Calculations on the (100) facet of barium lanthanum silicide (BaLaSi$_2$) [#63] (terminated by BaLaSi$_2$ over BaLaSi$_2$) with r2SCAN meta-GGA yield a work function of 3.0 eV.

Calculations on the (111) surface of HoCd [Pm-3m] (ending in Cd over Ho) with r2SCAN meta-GGA yield a work function of 3.8 eV.